Q: What does r2SCAN+rVV10 give for the 5-cation-layer unsupported (011) slab of polar Pmn2_1 HfO2 (indexed on a 3.4 × 5.1 × 3.8 Å cell, at -3% biaxial strain, bare, faces named by its polarization as cut) (remark: not checked against measurements; the film left that phase as it relaxed, and what it became depends on the search)?
A: The average bond distance in metal layer 1 counting from the positively polarised surface is 2.096 Å, the average bond distance in metal layer 2 counting from the positively polarised surface is 2.102 Å, the average bond distance in metal layer 3 counting from the positively polarised surface is 2.101 Å, the average bond distance in metal layer 4 counting from the positively polarised surface is 2.102 Å and the average bond distance in metal layer 5 counting from the positively polarised surface is 2.096 Å.

Q: What does r2SCAN+rVV10 give for the reaction Cl* + H* → HCl(g) (recombinative desorption) at two top atoms that face each other across a trough (Ga-Cl and Sb-H) on otherwise clean (110)-oriented GaSb surface (1.58 nm² cell) (remark: this method missed its lab check on barriers)?
A: The activation barrier is 0.50 eV, the E_b,rev referenced to the adsorbed products is 0.06 eV and the ΔE‡_overall, largest rise from any state to a subsequent one, desorption step included is 0.91 eV.

Task: estimate the binary-encounter-Bethe (BEB) theory on G0W0 levels//ωB97X-D3(BJ) result for gaseous V(SH)3 (name: tris(sulfanyl)vanadium) (remark: not checked against measurements).
Answer: total electron-impact ionization cross section at 70 eV 16.5 Å², total electron-impact ionization cross section at 100 eV 15.7 Å², total electron-impact ionization cross section at 200 eV 12.1 Å², total electron-impact ionization cross section at 500 eV 6.95 Å² and total electron-impact ionization cross section at 1000 eV 4.18 Å²

Q: What does r2SCAN on r2SCAN+rVV10 geometries give for a surface O atom (bonded to 2 Zn, and to Cl of the adsorbate; level with the adsorbate-free surface's top heavy atom) beside reacted ClF3 (split into ClF2 (on O and Zn) and F (on Zn)) on wurtzite (B4) ZnO with a bare (10-10) surface (coverage 0.75 per nm²) (remark: other products may be lower; less sure, as electrons probably drifted into a level that the hole pulls down)?
A: The O Bader charge (core-hole state, incl. hole charge) is -0.57 e.

Q: What does r2SCAN+rVV10 give for a Ga atom (bonded to Si of the surface) of reacted GaCl3 (split into Ga (on Si) and 3 × Cl (on Ti)) on bare C54-TiSi2(001) (coverage 0.64 per nm²) (remark: the thin slab distorts; the surface is metastable, as it has a lower form; other products may be lower)?
A: The adsorbate–surface Ga–Si bond length is 2.66 Å and the vertical distance above the highest heavy atom of the adsorbate-free surface is 2.6 Å.

Task: estimate the HSE06 result for Nb incorporated on the Zr sublattice neighboring a H interstitial defect (Nb_Zr–H_i) in monoclinic ZrO2 [P21/c] (charge +1, spin 1/2, about C1 symmetry, nucleus: Nb with 7 O at 2.05 to 2.21 Å and 1 H at 2.34 Å, part of the defect and with the most spin) (remark: not checked against measurements).
Answer: ⁹³Nb quadrupole coupling constant e²Qq/h -85.6 MHz and electric field gradient asymmetry parameter 0.38

Q: What does r2SCAN give for an V atom dissolved interstitially in amorphous Si3N4 (mean over cells' lowest sites) (remark: not checked against measurements; a learned potential made the glass; the guest binds to a flaw of the glass in some cells; charge or spin leaves the guest in some cells; inside a band)?
A: The (3+/4+) thermodynamic transition level above the valence band edge is -0.79 eV.

Task: estimate the PBEsol result for Cu(Hf) Σ11 (113)/[1-10] symmetric tilt grain boundary, fcc Cu host with Hf at the boundary (one solute atom per 0.85 nm²) (remark: only its sign in r2SCAN was checked against measurements).
Answer: ΔW_sep per solute atom (Rice-Wang), solute at the most stable site of either fracture surface, negative for embrittlement 0.09 eV

Q: What does PBEsol on HSE06 geometries give for substitutional S neighboring substitutional S (SSi–SSi) in c-Si (charge +1, spin 1/2, about D3d symmetry, nucleus: Si with 4 Si at 2.35 to 2.37 Å, 5.91 Å from the atom with the most spin, mean of 12 alike) (remark: probably depends on the cell's size; sensitive to the k-mesh; the isotropic part lacks core polarization)?
A: The ²⁹Si isotropic hf coupling (A_xx + A_yy + A_zz)/3 is -10.4 MHz and the anisotropic HF interaction constant b for ²⁹Si (defined by A∥ = a + 2b) is -0.30 MHz.

Q: What does HSE06-D3(BJ)//r2SCAN+rVV10 give for the etch reaction SrF2(s) + CO(g) → SrF2(CO)(g) of bulk SrF2 [Fm-3m] (remark: only r2SCAN+rVV10 has a lab check's verdict)?
A: The ΔE_rxn per atom removed (overall reaction) is 4.29 eV.

Task: estimate the HSE06 result for Be on Ga's site next to interstitial H in β-Ga2O3 [C2/m] (in its lowest form at each charge) (remark: not checked against measurements).
Answer: lowest eigenvalue of the elastic dipole tensor in charge state 0 (positive for lattice expansion) -9.7 eV, median of the three elastic dipole tensor eigenvalues for the defect with charge 0 (positive when the crystal tends to expand) -8.7 eV and largest principal value of the elastic dipole tensor in charge state 0 (positive for lattice expansion) -3.6 eV

Task: estimate the RPBE//rev-vdW-DF2 result for atomic P adlayer on the Al/Cu-terminated θ-CuAl2(101) surface (1.41 nm² cell) (remark: not checked against measurements).
Answer: ΔE_f per adsorbate at 0.7 nm^-2 vs. PH3(g) and H2(g), mean -0.47 eV, ΔE_f per adsorbate at 2.1 nm^-2 vs. PH3(g) and H2(g), mean -0.61 eV and ΔE_f per adsorbate at 4.3 nm^-2 vs. PH3(g) and H2(g), mean -0.62 eV